* the gas-phase ion-pair formation e⁻ + SiMe2(NiPr2) → SiMe2⁻ + NiPr2⁺ (rearranged) + e⁻: ωB97M-V//ωB97X-D3(BJ) (remark: not checked against measurements) reaction threshold energy from thermochemistry at 0 K 7.44 eV
* gas-phase dissociative ionization e⁻ + Hf(OMe)4(NCMe) → Hf(OMe)4 + MeCN⁺ + 2 e⁻, NCMe: acetonitrile: B2GP-PLYP-D3(BJ)//ωB97X-D3(BJ) (remark: not checked against measurements) reaction threshold energy from thermochemistry at 0 K 12.39 eV
* gas-phase electron-impact dissociative ionization MoFCl$_3$ + e⁻ → F⁺ + MoCl$_3$ + 2e⁻: B2GP-PLYP-D3(BJ)//ωB97X-D3(BJ) (remark: not checked against measurements) reaction threshold energy from thermochemistry at 0 K 22.02 eV
* gas-phase dissociative electron attachment e⁻ + FeCpCl(CO)2 → FeCl(CO)2 + Cp⁻: PBE0-D3(BJ)//ωB97X-D3(BJ) (remark: not checked against measurements; a ground state's spin is unsure) reaction threshold energy from thermochemistry at 0 K 0.74 eV
* gas-phase dissociative ionization e⁻ + SnCl2(SMe2) → SnCl2⁺ + Me2S + 2 e⁻: B2GP-PLYP-D3(BJ)//ωB97X-D3(BJ) (remark: not checked against measurements) reaction threshold energy from thermochemistry at 0 K 10.89 eV
* the gas-phase dissociative electron attachment e⁻ + WO2(NEtMe)2 → WO(NEtMe)2⁻ + O: ωB97M-V//ωB97X-D3(BJ) (remark: not checked against measurements) reaction threshold energy from thermochemistry at 0 K 6.71 eV
* gas-phase electron-impact dissociative ionization TiH$_2$ + e⁻ → H⁺ + TiH + 2e⁻: CCSD(T)//ωB97X-D3(BJ) (remark: not checked against measurements) reaction threshold energy from thermochemistry at 0 K 16.39 eV
* the gas-phase dissociative electron attachment e⁻ + MnOCl2 → MnOCl + Cl⁻: CCSD(T)//ωB97X-D3(BJ) (remark: not checked against measurements; some of this molecule's thresholds have a large triples correction; spin-contaminated) reaction threshold energy from thermochemistry at 0 K -0.59 eV
* gas-phase electron-impact dissociative ionization ZrCl$_3$I + e⁻ → Cl⁺ + ZrCl$_2$I + 2e⁻: PBE0-D3(BJ)//ωB97X-D3(BJ) (remark: not checked against measurements) reaction threshold energy from thermochemistry at 0 K 17.83 eV
* gas-phase dissociative electron attachment e⁻ + RuMeCl3 → RuCl3⁻ + CH3: ωB97M-V//ωB97X-D3(BJ) (remark: not checked against measurements; a ground state's spin is unsure) reaction threshold energy from thermochemistry at 0 K -1.82 eV
* the gas-phase ion-pair formation e⁻ + ZnMe(StBu) → ZnMe⁺ + StBu⁻ + e⁻: B2GP-PLYP-D3(BJ)//ωB97X-D3(BJ) (remark: not checked against measurements) reaction threshold energy from thermochemistry at 0 K 8.73 eV
* the gas-phase dissociative electron attachment e⁻ + InH2(OiPr) → InH2⁻ + OiPr: PBE0-D3(BJ)//ωB97X-D3(BJ) (remark: not checked against measurements) reaction threshold energy from thermochemistry at 0 K 1.89 eV